Computed values

We ran HSE06 ΔSCF on r²SCAN geometries on a Zn atom (neighbours O at 2.02 and 2.09 Å; H at 1.63 and 1.70 Å; nearest metal Ga at 3.08 Å; 1.54 Å from the defect) at an O vacancy holding two H (charge 0; as two H on metals; the missing O was bonded to 1 Ga and 2 Zn; nearest metals Zn at 1.5 Å, Zn at 2.7 Å, Zn at 2.8 Å, Zn at 3.5 Å and Ga at 3.5 Å) in amorphous form of InGaZnO₄ (remark: not checked against measurements; a learned potential made the glass; the structure isn't a minimum in HSE06; includes a lasting rearrangement of the glass) and found that its core-level Zn 2p binding-energy shift (relative to its element's mean in the defect-free film) is 0.48 eV. When a Zn atom (neighbours O at 1.89, 1.90 and 2.33 Å; H at 1.66 Å; nearest metal Zn at 2.60 Å; 1.66 Å from the defect) at an O vacancy holding one H (charge -1; as H on metal; the missing O was bonded to 1 In and 3 Zn; nearest metals Zn at 1.9 Å, Zn at 2.0 Å, Zn at 2.1 Å, In at 2.1 Å and Zn at 3.0 Å) in amorphous In-Zn oxide (In:Zn = 1:3) is calculated with LAK ΔSCF on r²SCAN geometries (remark: not checked against measurements; a learned potential made the glass; it may ionize in a larger cell; metals trap two of the electrons, and in HSE06 such forms are almost never as stable as charge +1; without the cell's charged background, about 0.2 eV higher per unit of positive charge), the core-level Zn 2p binding-energy shift (relative to its element's mean in the defect-free film) is 0.58 eV. When a Zn atom (neighbours O at 1.96, 1.97, 1.98 and 2.04 Å; nearest metal Zn at 3.08 Å) in In-Ga-Zn oxide (amorphous, 1:3:2 metal atomic ratio) (defect-free, quenched sample 7) is calculated with HSE06 ΔSCF on r²SCAN geometries (remark: not checked against measurements; a learned potential made the glass), the core-level Zn 2p binding-energy shift (relative to its element's mean in the defect-free film) is -0.01 eV. We ran r²SCAN ΔSCF on a Zn atom (with a share of the trapped electrons; neighbours O at 2.01, 2.15 and 2.22 Å; nearest metal Ga at 2.45 Å; 1.81 Å from the defect) at an O vacancy (charge 0; the missing O was bonded to 1 In, 1 Ga and 2 Zn; nearest metals Zn at 1.8 Å, Ga at 2.1 Å, In at 2.5 Å, Zn at 2.6 Å and Zn at 2.9 Å) in In-Ga-Zn oxide (amorphous, 1:1:2 metal atomic ratio) (remark: not checked against measurements; a learned potential made the glass) and found that its core-level Zn 2p binding-energy shift (relative to its element's mean in the defect-free film) is 0.28 eV. When a Zn atom (neighbours O at 1.93, 2.01 and 2.03 Å; H at 1.67 Å; nearest metal Zn at 2.74 Å; 1.67 Å from the defect) at an O vacancy holding one H (charge +1; as H on metal; the missing O was bonded to 1 In, 1 Ga and 2 Zn; nearest metals Zn at 2.0 Å, Zn at 2.0 Å, Ga at 2.2 Å, In at 2.9 Å and Zn at 3.1 Å) in amorphous In-Ga-Zn oxide (In:Ga:Zn = 2:1:2) is calculated with r²SCAN ΔSCF (remark: not checked against measurements; a learned potential made the glass; includes a lasting rearrangement of the glass; without the cell's charged background, about 0.2 eV higher per unit of positive charge), the core-level Zn 2p binding-energy shift (relative to its element's mean in the defect-free film) is 0.68 eV.